DFT results

Formula & System & Functional & Remark & Result \\
\hline
single-layer GaSe covered by an antiparallel CdCl$_2$ monolayer in the AbbA BaC arrangement & sites labeled bottom to top, uppercase for anions and lowercase for cations, strained to the same lattice parameter & optB86b-vdW & not checked against measurements & electrostatic potential offset between vacuum plateaus (top minus bottom) 33.5 mV; interlayer shear mode frequency in the rigid-layer approximation 14.2 cm-1; interlayer breathing mode frequency in the rigid-layer approximation 28.9 cm-1 \\
gallium zinc oxide (amorphous, 1 Ga per 1 Zn) & H atom (of a hydroxyl; nearest O at 0.981 and 1.77 Å; its O has Ga at 1.88 Å (which has 4 O), Zn at 1.94 Å (4 O)) at interstitial H (charge +1; as a hydroxyl; nearest metals Zn at 2.3 Å, Zn at 2.3 Å, Ga at 2.4 Å, Zn at 2.5 Å and Ga at 3.0 Å) & DFT-r2SCAN & such values missed their lab check, which had only other elements; a learned potential made the glass & ²H quadrupole coupling constant C_Q 0.235 MHz; electric-field-gradient (EFG) asymmetry η 0.07 \\
regular O site near the HfO$_2$/Si(001) interface & 0.3 Å into the amorphous HfO2 from interface 1, the upper (001) face of Si against HfO2, total charge +1, reaction: H in a bond of the channel → H on the interface's O & r²SCAN + transition-state theory with a kT/h prefactor & one path at one site in one model; more than one step, with one saddle converged; not checked against measurements & log10 of the zero-point-energy-corrected forward reaction frequency in Hz (s⁻¹) at 125 °C -9.4; log10 of the zero-point-energy-corrected forward reaction frequency in Hz (s⁻¹) at 400 °C 0.0; log10 k$_r$ (s⁻¹, ZPE-corrected, T = 125 °C) 1.1; log10 k$_r$ (s⁻¹, ZPE-corrected, T = 400 °C) 6.2 \\
bare Ge(100), with buckled dimers (p(2×2)) & W atom (bonded to 6 F, and to Ge of the surface) of intact adsorbed WF6, coverage 0.78 per nm² & r²SCAN on r²SCAN+rVV10 geometries & partly dissociated, with a bond stretched by over 18%; less sure, as electrons probably drifted into a level that the hole pulls down & Bader charge on W in the core-hole state, including the charge of the hole 2.69 e; extra electrons in the adsorbate's Bader volumes with the core hole relative to the ground state (overestimate of charge transfer) 0.77 \\
4H-SiC & phosphorus-on-carbon substitution neighboring a hydrogen interstitial, h configuration on the C sublattice, M(q = +2) = 0 μ_B, M(q = +1) = 1 μ_B, with the q = +2 state metastable & DD-r²SCAN & one charge is never the lowest (negative U); the pair isn't bound at some charges & E(+2/+1) - E$_{VBM}$ 1.73 eV; E$_{CBM}$ - E(+2/+1) 1.78 eV \\
SiF$_3$CH$_3$ on a NiSi(010) surface terminated by both Ni and Si atoms (indexed with b < a < c) & - & RPBE//rev-vdW-DF2 & the same calculation in rev-vdW-DF2 missed its lab check & chemisorption or physisorption energy (negative if bound) 0.14 eV; energy of formation from CH$_4$(g), SiH$_4$(g), HF(g) and H$_2$(g) -3.24 eV \\
hydroxylated monoclinic HfO$_2$ ($\bar{1}$11) facet with 2.3 terminal OH and 2.3 μ-OH groups per nm² & C atom (bonded to 3 H and Si; one of 3 alike) of intact adsorbed SiMe3(OH), at a coverage of 0.76/nm² & PBEsol ΔSCF on r²SCAN+rVV10 geometries & its lab check passed, but had no case like this & C 1s BE (vs. E$_{vac}$ of the adsorbate-free surface, one-point calibration to experiment) 289.39 eV \\
outward diffusion of N at the Si-terminated C49-TiSi2(021) surface & axes a < c < b, 1.2 N atoms/nm², from its most stable site 2.37 to 4.73 Å deep to that up to 2.37 Å deep & RPBE on rescaled rev-vdW-DF2 geometries & not checked against measurements; the real surface would probably be partly covered by its own adatoms & overall energy barrier without zero-point correction 1.03 eV \\
amorphous oxide with a metal composition of In:Ga:Zn = 2:1:2 & O atom (bonded to 2 In and 1 Zn at 1.92 to 2.14 Å), defect-free quenched configuration #6 & HSE06 on r²SCAN geometries & such values missed their lab check; a learned potential made the glass & oxygen-17 quadrupolar coupling C_Q 4.73 MHz \\
β-Si$_3$N$_4$ & cerium-on-silicon substitution & r²SCAN with HSE06 band edges & such peaks were too low in GaN; not checked against measurements & luminescence band maximum for radiative capture of a hole by the defect with charge -1 1.95 eV \\
BH$_3$* + Cl* → BH$_2$* + HCl* on Mo(321) (7.2 Cl/nm² precoverage) & slab cell with a surface area of 1.11 nm² & r²SCAN+rVV10//rev-vdW-DF2 & the same calculation in rev-vdW-DF2 missed its lab check on clean surfaces' barriers; the layer rearranges into a higher form than its reference, and a lower one may exist & E$_{act}$ vs. separately adsorbed reactants 2.38 eV; reverse barrier height, E$_b$,rev, from products at infinite separation on the surface 0.70 eV \\
Ru/Si-terminated CsCl-type RuSi(110) precovered with 14.4 Si per nm², with SiH$_3$SiH$_2$SiH$_2$ adsorbed & slab cell with a surface area of 0.97 nm² & r²SCAN+rVV10//rev-vdW-DF2 & the same calculation in rev-vdW-DF2 missed its lab check on clean surfaces; the surface itself rearranges & formation energy w.r.t. SiH$_4$(g) + H$_2$(g) -0.47 eV \\
C substituting for Si at the coincidence interface of tetragonal WSi2(110) with Ta-terminated WC-type TaN(0001) & one solute atom per 0.71 nm², matched at 4:9 surface cells, rotated by 0.2°, TaN strained by 3.1% and 2.3% & RPBE & not checked against measurements; an idealized interface, with no sites tried inside the TaN; the solute relaxes over 1 Å off that site & energy of the solute at its most stable segregation site minus that on a substitutional site in bulk WSi$_2$ -2.39 eV \\
a (100) superlattice of anatase TiO2 and GeO2 & 3 and 1 cation planes in turn, stress-free & r²SCAN+rVV10 & not checked against measurements & energy relative to 0.75 anatase TiO2 + 0.25 rutile GeO2 96.8 meV per formula unit \\
wurtzite BeO with Zn on 4.17% of the cation sites & stress-free, one quasi-random Be46Zn2O48 cell, lowest unconstrained path found for polarization reversal in 48 formula units & DFT-PBEsol & not checked against measurements & energy barrier to polarisation reversal, ΔE$_b$ 54.9 meV per formula unit \\
elementary step HCOOH(ad) → CHOH(ad) + O(ad) on acac-modified Ir(111) (ligand density 3.1 nm⁻²) & 1.61 nm² cell, acac: acetylacetonate & harmonic transition-state theory on RPBE//rev-vdW-DF2 & the layer rearranges into a lower form than its reference; the layer has a lower arrangement that the search missed; counts from the reactant's rearranged layer; the top may be too high, as its layer is in a higher form than the reactant's; the search may have missed a lower arrangement of the layer & log₁₀ of the forward rate constant k$_f$ (s⁻¹) at 200 °C -21.7; log₁₀ of the forward rate constant k$_f$ (s⁻¹) at 300 °C -16.1; log₁₀ of the forward rate constant k$_f$ (s⁻¹) at 400 °C -12.2; log10 of the reverse reaction rate per site in s⁻¹ at unit coverages and 300 °C 5.9 \\